Computed values

Q: What does rev-vdW-DF2 give for the band of the antisymmetric deformation of CH3 bonded to N (8 modes per cell) at the reacting site after the step O-SiMe3* + ZrCp(NMe2)3 → O-Zr(C5H5)(NMe2)2* + SiMe3(NMe2) (earlier: SiMe3(NMe2) binds at O-H and loses NMe2 as HNMe2) on α-cristobalite SiO2(101) with a single-silanol density of 4.9 nm⁻² (slab model with a cell area of 1.6 nm²) (remark: not checked against measurements; the product may have lower forms)?
A: The IR intensity per cell with the field normal to the surface is 16 km/mol.